Compound & Symmetry & Case & Functional & Result \\
\hline
GeScBiS2Te2 & Imm2 & (1,1) superlattice & PET-MAD-S 1.6 (machine-learned potential) & enthalpy of formation -0.7 eV atom⁻¹ \\
WNi3 & P4/mmm & - & DFT-PBEsol & DOS near EF (about ±0.4 eV) 1.471 states/eV per atom \\